DFT results

At the PBEsol on HSE06 geometries level, the Ge_Ga–Li_Ga center in GaN (charge 0, spin 1/2, about Cs symmetry, nucleus: Ga with 4 N at 1.94 to 1.96 Å, 4.36 Å from the atom with the most spin, mean of 2 alike) shows a ⁶⁹Ga quadrupole coupling constant of 3.17 MHz and a spin-up minus spin-down electron count in the atom's Voronoi cell of 0.001 electrons. According to r2SCAN on HSE06 geometries, Li on Ga's site next to Sn on Ga's site in β-Ga2O3 [C2/m] (charge +1, spin 1, on the Ga site with 4 O at a mean 1.84 Å and the Ga site with 6 O at a mean 2.00 Å, about Cs symmetry, nucleus: Ga with 6 O at 1.93 to 2.07 Å, 2.01 Å from the atom with the most spin, mean of 2 alike) has a ⁶⁹Ga quadrupole coupling constant of 10.6 MHz and a spin-up minus spin-down electron count in the atom's Voronoi cell of -0.007 electrons.